Crystal	Symmetry	Method	avg. Im ε_inter for λ from 800 to 2500 nm
TaCoSi	Pnma	r2SCAN	33
Ca2Pd3Au3	Pmmm	r2SCAN	28
La2Rh4PtB4	Fmmm, no. 69	r2SCAN	26
CaRu2Sb3	Cmcm, no. 63	r2SCAN	18
LaAu10Al2	Fmmm, no. 69	r2SCAN	54
ZrPdAl	P-62m, no. 189	r2SCAN	32
Zr5GaSb2	I4/mcm, no. 140	r2SCAN	37
Fe2Pt3Zn	P4/mmm, no. 123	r2SCAN	21
Ca4CuAgN2	Amm2, no. 38	r2SCAN	8.0
MnAu2	I4/mmm, no. 139	r2SCAN	13
Zr4Ru3Ir	Pmmm, no. 47	r2SCAN	33
YNi2Te3	P21/m, no. 11	r2SCAN	21
LaCu2Au10	Fmmm, no. 69	r2SCAN	54
ZrFeCoSi2	I-4m2, no. 119	r2SCAN	28
ZrNbAl6	P4/mmm, no. 123	r2SCAN	21
Y6GaTe3S2	C2/m, no. 12	r²SCAN+rVV10	8.9
Ni3Zn	Cmmm, no. 65	r2SCAN	41
La2Pt3CuSi4	P-4m2	r2SCAN	27
Hf2Ni3CuIn2	P3m1, no. 156	r2SCAN	28
CoPdSe4	P2/m	r²SCAN+rVV10	31
CaCoIrB2	I-4m2, no. 119	r2SCAN	33
LaPt4Sn2	I4/mcm	r2SCAN	24
Ca2LaInN	P4/mmm, no. 123	r²SCAN+rVV10	7.8
Ir2NiGa	P4/mmm, no. 123	r2SCAN	44
Y3InN	Pm-3m, no. 221	r2SCAN	5.0
LiSr2Pt2Al	Ibam, no. 72	r2SCAN	32
TiCo4Ga3	I4/mmm, no. 139	r2SCAN	17
La4RuSe2S	P2/m, no. 10	r²SCAN+rVV10	8.8
Hf6RuBi2	P-62m, no. 189	r2SCAN	33
Ag2ZrSn	P4/mmm, no. 123	r2SCAN	23
TiTa5Mn6	Cmmm	r2SCAN	12
Hf4AuSb	C2/m, no. 12	r2SCAN	27